At the mTASK level, SrAl2TiO6 in R-3 (remark: doubtful) shows a directionally averaged hole effective mass (harmonic mean) of 1.040 m₀.

At the rigid-ion Morse (force field) level, LiNbO3-type ZnGeO₃ in R3c, #161 shows a cell volume per atom of 9.4 Å³ per atom.

At the optB86b-vdW level, Ag2 Ba1 Ge2 in I4/mmm, #139 shows a DOS near E_F (about ±0.2 eV) of 0.374 states/eV per atom.

According to PBEsol+DMFT, B2 TiRu has a maximum dynamically screened moment of a d shell in the paramagnetic state of 0.080 μB, a max. instantaneous d moment of 1.558 μB and a ratio of the quasiparticle effective mass to the band mass of 1.112.